formula	space group	method	result
ScZr2Se4	Cmmm	r²SCAN	V/N 22.6 A^3/atom
LaIO4	Pc	HSE	theoretical minimum direct energy gap 3.40 eV; theoretical band-gap energy (incl. SOC) 3.27 eV
Na2SbAsSe4	C2	HSE	theoretical energy gap 0.95 eV
AgAlI4	I-4	r2SCAN+rVV10	ΔHf -0.61 eV per atom
BaGa2Al2	I4/mmm	r²SCAN	magnetic moment per atom 0.00 Bohr magnetons per atom
ZnInPS	Pmn21	a calculation of effective masses (r2SCAN on HSE06's structure, without spin-orbit coupling)	mh* along the lightest direction 0.17 mₑ; highest hole effective mass in any crystal direction 2.73 mₑ; separation ΔE between the top valence band and the next lower band at the hole band edge 0.43 eV; minimum energy separation to the next conduction band for states near the CBM 0.50 eV; minimum splitting between the top two valence bands near the VBM 0.36 eV; larger of mean me* and mean mh* at the r²SCAN level 0.42 mₑ
stannite CuZn2GaSe4	I-42m	HSE	theoretical minimum direct energy gap 1.76 eV; ρ 5.31 g/cm³
KLiZnSe2	I-4m2	r²SCAN	high-frequency relative permittivity 4.65; frequency of the softest optical mode at the Brillouin-zone center 77 cm⁻¹; wavenumber of the highest vibrational mode at the Brillouin zone center with TO–LO splitting 399 cm⁻¹
Rb2LiScCl6	Fm-3m	r2SCAN+rVV10 with independent particles and HSE06's gap, at 589 nm	birefringence at 589 nm (if below the direct band gap) 0.000; sub-direct-gap refractive index n(589 nm) 1.76
WOBrCl	C2/m	r2SCAN+rVV10	transparency bandwidth above the lowest plasmon energy 0.51 eV; width of the energy window where the principal components of Re ε differ in sign 2.15 eV; CIELAB chroma 32; CIE L* 65; a* -3; b* 32
Ti3C2Cl2	P-3m1	r2SCAN+rVV10, from the optical spectrum	conduction-electron plasma energy 3.16 eV
Zr2Al4C5	R-3m	r2SCAN+rVV10	ΔHf -0.52 eV per atom